α-cristobalite SiO2(101) with 4.9 single silanols per nm², band of the O-H stretch of hydrogen-bonded OH bonded to Hf and Si (one mode per cell) at the reacting site after the step O-H* + HfCl4 → O-HfCl3* + HCl, 1.6 nm² cell
functional: r²SCAN+rVV10
remark: the product may have lower forms
average length of the bonds undergoing the stretching vibration: 0.978 Å
interatomic force constant along the bond axis, from the Cartesian Hessian: 42.9 eV/Å²
hydrogen-bonding distance r(H···O): 2.15 Å

clean Si(111)-2×2 with adatoms, band of the Si-H stretch of SiH bonded to four Si (one mode per cell) at the reacting site after the step SiH3CH3(g) → SiH2CH3* + H* (at an adatom and the nearest rest atom (bare Si and bare Si)), 1.5 nm² cell
functional: rev-vdW-DF2
remark: the product may have lower forms
average length of the bonds undergoing the stretching vibration: 1.512 Å